DFT results

## monoclinic N3 Re1 Sr1 in C2/c
Meep, on r2SCAN+rVV10 with the gap of HSE06 results
efficiency of one zone of a flat lens at a wavelength of 633 nm: 67.6 %

## Ti(SeO3)2 in P21/c
Meep, on r2SCAN with the gap of HSE06 results
efficiency of one zone of a flat lens at a wavelength of 633 nm: 30.4 %

## trigonal As2 Mg2 Zn1 in P3m1
Meep, on r2SCAN with the gap of HSE06 results
efficiency of one zone of a flat lens at a wavelength of 633 nm: 33.2 %

## tetragonal Cd1 Mg1 S4 Zn2 in I-42m
Meep, on r2SCAN with the gap of HSE06 results
efficiency of one zone of a flat lens at a wavelength of 633 nm: 43.4 %

## rock salt zinc(II) oxide
Meep, on r2SCAN with the gap of HSE06 results
efficiency of one zone of a flat lens at a wavelength of 633 nm: 32.4 %

## orthorhombic Ca1 O6 Pb1 Ti2 in Pmc21
Meep, on r2SCAN with the gap of HSE06 results
efficiency of one zone of a flat lens at a wavelength of 633 nm: 54.3 %

## trigonal Mg2 O3 Zn1 in P-3m1
Meep, on r2SCAN with the gap of HSE06 results
efficiency of one zone of a flat lens at a wavelength of 633 nm: 16.8 %

## orthorhombic GeSe2 (germanium(IV) selenide) in Fdd2, gap: HSE06, wavelength: 633, pitch: 285, height: 316
an index that was given by hand results
remark: with an index that was given by hand
efficiency of one zone of a flat lens at a wavelength of 633 nm: 80 %
index of refraction of the film at 633 nm: 3.00
extinction coefficient κ of the film at a wavelength of 633 nm: 0.00

## CaSn2O4 in Imma
Meep, on r2SCAN with the gap of HSE06 results
efficiency of one zone of a flat lens at a wavelength of 633 nm: 42.3 %

## NaInSi2O6 clinopyroxene
Meep, on r2SCAN with the gap of HSE06 results
efficiency of one zone of a flat lens at a wavelength of 633 nm: 11.5 %

## tetragonal Ba1 Ca1 O6 Ti2 in P4/mmm
Meep, on r2SCAN with the gap of HSE06 results
efficiency of one zone of a flat lens at a wavelength of 633 nm: 47.3 %

## orthorhombic Cl1 O4 Pb1 Re1 in Pmn21
Meep, on r2SCAN+rVV10 with the gap of HSE06 results
efficiency of one zone of a flat lens at a wavelength of 633 nm: 40.7 %

## monoclinic Ca1 Ge1 O5 Ti1 in C2/c
Meep, on r2SCAN with the gap of HSE06 results
efficiency of one zone of a flat lens at a wavelength of 633 nm: 26.6 %

## monoclinic Al4 Cd1 S1 Sb4 in Cm
Meep, on r2SCAN+rVV10 with the gap of HSE06 results
efficiency of one zone of a flat lens at a wavelength of 633 nm: 73.5 %

## monoclinic ordered Mg0.25Zn0.75O in Cm
Meep, on r2SCAN with the gap of HSE06 results
efficiency of one zone of a flat lens at a wavelength of 633 nm: 20.1 %

## scheelite-type hafnium germanate
Meep, on r2SCAN+rVV10 with the gap of HSE06 results
efficiency of one zone of a flat lens at a wavelength of 633 nm: 26.5 %